Computed values

r²SCAN predicts that the (110) surface of Pd8ZnIn2 (space group C2/m) (7.8 Å film) has a surface energy of 1.55 J/m².